{"compound": "InGaSSe", "space_group": "Cm", "system": "-2.25% (001) biaxial strain, out-of-plane dimension fixed", "method": "MACE-MPA-0+D3(BJ) (machine-learned potential)", "energy relative to the unstrained structure [meV atom⁻¹]": 10.23, "mean biaxial stress (tension positive) [GPa]": -3.308}
{"compound": "ScAlN2", "space_group": "Pmmn", "system": "uniaxially strained by +3% along [100]", "method": "SevenNet-l3i5 (machine-learned potential)", "energy relative to the unstrained structure [meV atom⁻¹]": 9.826, "longitudinal stress in uniaxial tension (+) or compression (−) [GPa]": 10.16}
{"compound": "GaAlB3N5", "space_group": "R3m", "system": "+1.5% (0001) biaxial strain, out-of-plane dimension fixed", "method": "DFT-r2SCAN", "energy relative to the unstrained structure [meV atom⁻¹]": 7.103, "mean biaxial stress (tension positive) [GPa]": 9.344}
{"compound": "Ba2CuO3", "space_group": "Immm", "system": "(001) biaxial strain, ε = +0.75%", "method": "MACE-MPA-0 (machine-learned potential)", "energy relative to the unstrained structure [meV atom⁻¹]": 0.797, "mean biaxial stress (tension positive) [GPa]": 0.957}
{"compound": "B2NP", "space_group": "P-4m2", "system": "uniaxially strained by +2% along [001], zero transverse strain", "method": "DFT-PBEsol", "energy relative to the unstrained structure [meV atom⁻¹]": 5.261, "longitudinal stress in uniaxial tension (+) or compression (−) [GPa]": 9.857}
{"compound": "Hf3Fe2Ni", "space_group": "P4/mmm", "system": "uniaxially strained by +2% along [100]", "method": "MACE-MPA-0 (machine-learned potential)", "energy relative to the unstrained structure [meV atom⁻¹]": 3.493, "longitudinal stress in uniaxial tension (+) or compression (−) [GPa]": 3.573}
{"compound": "SrPbSn2O6", "space_group": "R3", "system": "uniaxially strained by -1.6% along [0001]", "method": "SevenNet-0 (machine-learned potential)", "energy relative to the unstrained structure [meV atom⁻¹]": 0.885, "longitudinal stress in uniaxial tension (+) or compression (−) [GPa]": -1.149}
{"compound": "SrBiAsO6", "space_group": "P312", "system": "+2.4% (0001) biaxial strain, out-of-plane dimension fixed", "method": "BLYP", "energy relative to the unstrained structure [meV atom⁻¹]": 13.22, "mean biaxial stress (tension positive) [GPa]": 5.698}
{"compound": "Tl3VSe4", "space_group": "I-43m", "system": "+4.5% biaxial strain in the (111) plane", "method": "DFT-PBEsol", "energy relative to the unstrained structure [meV atom⁻¹]": 9.497, "mean biaxial stress (tension positive) [GPa]": 1.285}
{"compound": "Ta3Pd2", "space_group": "I4/mmm", "system": "(001) biaxial strain, ε = +2%", "method": "DFT (LDA)", "remark": "doubtful", "energy relative to the unstrained structure [meV atom⁻¹]": 12.02}
{"compound": "Si2CSn", "space_group": "Fmm2", "system": "-3% biaxial strain in the (010) plane", "method": "PET-OMAD-S (machine-learned potential)", "energy relative to the unstrained structure [meV atom⁻¹]": 22.58, "mean biaxial stress (tension positive) [GPa]": -6.861}
{"compound": "hexagonal perovskite Ba5Ta4O15", "system": "uniaxially strained by +0.8% along [1-100]", "method": "DFT-r2SCAN", "energy relative to the unstrained structure [meV atom⁻¹]": 0.571, "longitudinal stress in uniaxial tension (+) or compression (−) [GPa]": 1.570}
{"compound": "In4GaAs4Sb", "space_group": "I-4m2", "system": "(001) biaxial strain, ε = -0.75%", "method": "DFT-r2SCAN", "energy relative to the unstrained structure [meV atom⁻¹]": 0.824, "mean biaxial stress (tension positive) [GPa]": -0.617}
{"compound": "LuMoO4Cl", "space_group": "P-1", "system": "(001) biaxial strain, ε = -1%", "method": "PET-OMat-S (machine-learned potential)", "energy relative to the unstrained structure [meV atom⁻¹]": 1.547, "mean biaxial stress (tension positive) [GPa]": -1.501}
{"compound": "O1-NiO2", "space_group": "P-3m1", "system": "+1.5% uniaxial strain along [1-100], other dimensions held", "method": "PET-MAD-S 1.6+D3(BJ) (machine-learned potential)", "energy relative to the unstrained structure [meV atom⁻¹]": 2.455, "longitudinal stress in uniaxial tension (+) or compression (−) [GPa]": 5.162}
{"compound": "10H-silicon carbide", "space_group": "P3m1", "system": "uniaxially strained by -0.5% along [0001]", "method": "DFT (LDA)", "energy relative to the unstrained structure [meV atom⁻¹]": 0.452, "longitudinal stress in uniaxial tension (+) or compression (−) [GPa]": -2.771}
{"compound": "CsPbBr3", "space_group": "R-3c", "system": "+3% biaxial strain in the (0001) plane, other dimensions held", "method": "DFT-r2SCAN", "energy relative to the unstrained structure [meV atom⁻¹]": 10.95, "mean biaxial stress (tension positive) [GPa]": 1.321}
{"compound": "Y2C electride", "space_group": "R-3m", "system": "+1.6% biaxial strain in the (0001) plane", "method": "PET-OMAD-S (machine-learned potential)", "energy relative to the unstrained structure [meV atom⁻¹]": 5.469, "mean biaxial stress (tension positive) [GPa]": 2.414}
{"compound": "alpha-boron", "space_group": "R-3m", "system": "+2.4% (0001) biaxial strain, out-of-plane dimension fixed", "method": "OFR2", "energy relative to the unstrained structure [meV atom⁻¹]": 13.09, "mean biaxial stress (tension positive) [GPa]": 11.71}
{"compound": "Ga2AsSb", "space_group": "Cm", "system": "uniaxially strained by -1.5% along [100]", "method": "DFT-PBEsol", "energy relative to the unstrained structure [meV atom⁻¹]": 1.832, "longitudinal stress in uniaxial tension (+) or compression (−) [GPa]": -1.565}
{"compound": "VPd", "space_group": "Pmma", "system": "uniaxially strained by +1.5% along [100]", "method": "MACE-MPA-0 (machine-learned potential)", "energy relative to the unstrained structure [meV atom⁻¹]": 2.076, "longitudinal stress in uniaxial tension (+) or compression (−) [GPa]": 3.080}
{"compound": "Al2WO6", "space_group": "P-31m", "system": "(0001) biaxial strain, ε = -3.6%", "method": "PET-OMat-S (machine-learned potential)", "energy relative to the unstrained structure [meV atom⁻¹]": 37.77, "mean biaxial stress (tension positive) [GPa]": -18.15}
{"compound": "rhombohedral Al4C3", "space_group": "R-3m", "system": "+3% uniaxial strain along [11-20], other dimensions held", "method": "DFT-PBEsol", "energy relative to the unstrained structure [meV atom⁻¹]": 9.748, "longitudinal stress in uniaxial tension (+) or compression (−) [GPa]": 9.025}
{"compound": "CsCuSe", "space_group": "Cmcm", "system": "uniaxially strained by +2.4% along [100]", "method": "optPBE-vdW", "energy relative to the unstrained structure [meV atom⁻¹]": 0.963, "longitudinal stress in uniaxial tension (+) or compression (−) [GPa]": 0.391}
{"compound": "ZnAl2SnO6", "space_group": "P-3m1", "system": "(0001) biaxial strain, ε = +1.6%", "method": "rev-vdW-DF2", "energy relative to the unstrained structure [meV atom⁻¹]": 5.092, "mean biaxial stress (tension positive) [GPa]": 4.280}
{"compound": "rhombohedral tungsten disulfide", "system": "(0001) biaxial strain, ε = -1.2%", "method": "GFN1-xTB (tight binding)", "remark": "doubtful: it relaxed to a cell whose proportions differ from the given one's by over 8%", "energy relative to the unstrained structure [meV atom⁻¹]": 3.746, "mean biaxial stress (tension positive) [GPa]": -3.028}
{"compound": "zinc blende boron phosphide", "system": "uniaxially strained by +2% along [110]", "method": "CHGNet 0.3.0 (machine-learned potential)", "energy relative to the unstrained structure [meV atom⁻¹]": 1.448, "longitudinal stress in uniaxial tension (+) or compression (−) [GPa]": 1.926}
{"compound": "wurtzite MgTe", "space_group": "P63mc", "system": "-3% uniaxial strain along [11-20], other dimensions held", "method": "LAK", "energy relative to the unstrained structure [meV atom⁻¹]": 5.872, "longitudinal stress in uniaxial tension (+) or compression (−) [GPa]": -1.839}
{"compound": "ZnAlAsS", "space_group": "R3m", "system": "+3% (10-10) biaxial strain, out-of-plane dimension fixed", "method": "PET-MAD-S 1.6 (machine-learned potential)", "energy relative to the unstrained structure [meV atom⁻¹]": 18.66, "mean biaxial stress (tension positive) [GPa]": 4.413}
{"compound": "Cd2Zn3SSe4", "space_group": "R3m", "system": "-3% biaxial strain in the (11-20) plane", "method": "Stillinger-Weber (force field)", "energy relative to the unstrained structure [meV atom⁻¹]": 17.22, "mean biaxial stress (tension positive) [GPa]": -3.960}
{"compound": "Zn3HgW2O8", "space_group": "P1", "system": "uniaxially strained by -2.4% along [001]", "method": "DFT-PBEsol", "energy relative to the unstrained structure [meV atom⁻¹]": 1.522, "longitudinal stress in uniaxial tension (+) or compression (−) [GPa]": -1.456}
{"compound": "vulcanite copper monotelluride", "space_group": "Pmmn", "system": "(001) biaxial strain, ε = +1.5%", "method": "HSE06+D3(BJ)", "energy relative to the unstrained structure [meV atom⁻¹]": 3.504, "mean biaxial stress (tension positive) [GPa]": 1.729}